1. Mo(110) on TiN(110) (rock salt structure): r2SCAN+rVV10 work of separation W_sep 3.85 J/m², work of adhesion W_ad (at most 2γ_metal) 3.85 J/m², contact angle θ 82 deg, vertical distance across the interface 1.96 Å